Simulation summary

formula, system, theory, remark, result
"In-Ga-Zn oxide (amorphous, 10:1:1 metal atomic ratio)", "O atom (bonded to 2 In and 1 Ga; 2.93 Å from the defect) at an O vacancy holding two H (charge 0; as two H on metals; the missing O was bonded to 3 In; nearest metals In at 1.7 Å, In at 2.3 Å, In at 2.3 Å, In at 3.1 Å and In at 3.6 Å)", LAK on r2SCAN geometries, such values missed their lab check; a learned potential made the glass, C_Q(¹⁷O) 4.33 MHz
amorphous Ga2O3, "O atom (bonded to 3 Ga; 2.59 Å from the defect) at an O vacancy (charge +2; the missing O was bonded to 3 Ga; nearest metals Ga at 2.3 Å, Ga at 2.4 Å, Ga at 2.7 Å, Ga at 3.0 Å and Ga at 3.3 Å)", LAK on r2SCAN geometries, such values missed their lab check; a learned potential made the glass, C_Q(¹⁷O) 5.01 MHz
amorphous InGaZnO4 (cooled at 270 K/ps), "O atom (bonded to 1 In, 1 Ga and 2 Zn; 3.59 Å from the defect) at an O vacancy (charge 0; the missing O was bonded to 2 In and 1 Ga; nearest metals In at 1.7 Å, In at 2.1 Å, Ga at 2.4 Å, Ga at 3.1 Å and Ga at 3.4 Å)", HSE06 on r2SCAN geometries, such values missed their lab check; a learned potential made the glass; the structure isn't a minimum in HSE06, C_Q(¹⁷O) 4.52 MHz
amorphous In-Ga-Zn oxide (In:Ga:Zn = 3:1:2), "O atom (bonded to 1 In and 2 Zn; to 2 In and 2 Zn without the defect; 2.57 Å from the defect) at an O vacancy (charge 0; the missing O was bonded to 3 In and 1 Zn; nearest metals Zn at 1.5 Å, In at 2.0 Å, In at 2.4 Å, In at 2.7 Å and In at 3.4 Å)", HSE06 on r2SCAN geometries, such values missed their lab check; a learned potential made the glass; includes a lasting rearrangement of the glass, C_Q(¹⁷O) -4.01 MHz
amorphous Ga-Zn mixed oxide with a molar Ga-to-Zn ratio of 5:1, "O atom (bonded to 3 Ga; 3.94 Å from the defect) at an O vacancy (charge +2; the missing O was bonded to 4 Ga; nearest metals Ga at 1.9 Å, Ga at 2.1 Å, Ga at 2.2 Å, Ga at 2.4 Å and Ga at 3.6 Å)", LAK on r2SCAN geometries, such values missed their lab check; a learned potential made the glass, C_Q(¹⁷O) 5.03 MHz
amorphous In-Ga-Zn oxide (In:Ga:Zn = 5:1:6), "O atom (bonded to 2 In and 1 Ga; 3.51 Å from the defect) at interstitial H (charge -1; as a hydroxyl; nearest metals Zn at 2.4 Å, Ga at 2.5 Å, Zn at 2.6 Å, In at 2.8 Å and In at 3.0 Å)", DFT (r2SCAN), "such values missed their lab check; a learned potential made the glass; it may ionize in a larger cell; metals trap two of the electrons, and in HSE06 such forms are almost never as stable as charge +1", C_Q(¹⁷O) 4.67 MHz; η (EFG) 0.55
amorphous In-Zn mixed oxide with a molar In-to-Zn ratio of 1:3, "O atom (bonded to 4 Zn; 3.16 Å from the defect) at interstitial H (charge -1; as a hydroxyl; nearest metals Zn at 2.4 Å, In at 2.5 Å, Zn at 2.6 Å, In at 2.6 Å and Zn at 2.8 Å)", LAK on r2SCAN geometries, "such values missed their lab check; a learned potential made the glass; metals trap two of the electrons, and in HSE06 such forms are almost never as stable as charge +1; includes a lasting rearrangement of the glass", C_Q(¹⁷O) 2.40 MHz
amorphous Ga-Zn mixed oxide with a molar Ga-to-Zn ratio of 1:1, "O atom (bonded to 2 Ga and 1 Zn; 3.07 Å from the defect) at interstitial H (charge -1; as H on metal; nearest metals Zn at 1.6 Å, Ga at 2.2 Å, Ga at 2.4 Å, Ga at 2.9 Å and Ga at 3.0 Å)", HSE06 on r2SCAN geometries, such values missed their lab check; a learned potential made the glass; usually not the lowest form at this charge, C_Q(¹⁷O) 5.68 MHz
amorphous In-Ga mixed oxide with a molar In-to-Ga ratio of 2:1, "O atom (bonded to 3 In at 2.08 to 2.11 Å), defect-free, quenched sample 2", HSE06 on r2SCAN geometries, such values missed their lab check; a learned potential made the glass, C_Q(¹⁷O) 4.45 MHz
amorphous In-Ga-Zn oxide (In:Ga:Zn = 5:1:3), "O atom (bonded to 1 In and 2 Ga at 1.86 to 2.09 Å), defect-free, quenched sample 4", LAK on r2SCAN geometries, such values missed their lab check; a learned potential made the glass, C_Q(¹⁷O) 6.15 MHz
amorphous In-Ga-Zn oxide (In:Ga:Zn = 4:1:1), "O atom (bonded to 3 In and 1 Zn; 2.81 Å from the defect) at an O vacancy holding one H (charge -1; as H on metal; the missing O was bonded to 3 In and 1 Zn; nearest metals Zn at 1.6 Å, In at 2.1 Å, In at 2.2 Å, In at 3.6 Å and In at 3.7 Å)", HSE06 on r2SCAN geometries, "such values missed their lab check; a learned potential made the glass; it may ionize in a larger cell; metals trap two of the electrons, and in HSE06 such forms are almost never as stable as charge +1; includes a lasting rearrangement of the glass", C_Q(¹⁷O) 4.61 MHz
"In-Ga-Zn oxide (amorphous, 4:2:3 metal atomic ratio)", "O atom (bonded to 2 In and 2 Zn; 3.63 Å from the defect) at an O vacancy (charge +2; the missing O was bonded to 2 In, 1 Ga and 1 Zn; nearest metals Zn at 2.0 Å, In at 2.3 Å, In at 2.4 Å, Ga at 2.5 Å and Ga at 2.7 Å)", LAK on r2SCAN geometries, "such values missed their lab check; a learned potential made the glass; the sign means little, as η is near 1", C_Q(¹⁷O) -2.78 MHz
"In-Ga-Zn oxide (amorphous, 3:1:1 metal atomic ratio)", "O atom (bonded to 3 In; 2.83 Å from the defect) at an O vacancy holding one H (charge +1; as H on metal; the missing O was bonded to 2 In, 1 Ga and 1 Zn; nearest metals Ga at 1.9 Å, In at 2.4 Å, In at 2.5 Å, Zn at 2.6 Å and In at 3.4 Å)", HSE06 on r2SCAN geometries, such values missed their lab check; a learned potential made the glass, C_Q(¹⁷O) 5.93 MHz
"In-Ga-Zn oxide (amorphous, 2:3:1 metal atomic ratio)", "O atom (bonded to 1 In, 1 Ga and 1 Zn at 1.84 to 2.04 Å), defect-free, quenched sample 1", DFT (r2SCAN), such values missed their lab check; a learned potential made the glass, C_Q(¹⁷O) 5.23 MHz; η (EFG) 0.45
amorphous In-Ga mixed oxide with a molar In-to-Ga ratio of 3:1, "O atom (bonded to 3 In; 2.65 Å from the defect) at interstitial H (charge -1; as a hydroxyl; nearest metals In at 2.6 Å, In at 2.6 Å, In at 3.2 Å, Ga at 3.2 Å and In at 3.3 Å)", DFT (r2SCAN), "such values missed their lab check; a learned potential made the glass; it may ionize in a larger cell; metals trap two of the electrons, and in HSE06 such forms are almost never as stable as charge +1", C_Q(¹⁷O) 2.92 MHz; η (EFG) 0.32
amorphous In-Ga mixed oxide with a molar In-to-Ga ratio of 1:1, "O atom (bonded to 2 In and 1 Ga; 2.49 Å from the defect) at an O vacancy holding one H (charge +1; as H on metal; the missing O was bonded to 2 In and 2 Ga; nearest metals In at 2.2 Å, Ga at 2.4 Å, Ga at 2.4 Å, In at 2.8 Å and Ga at 3.4 Å)", HSE06 on r2SCAN geometries, such values missed their lab check; a learned potential made the glass, C_Q(¹⁷O) 5.56 MHz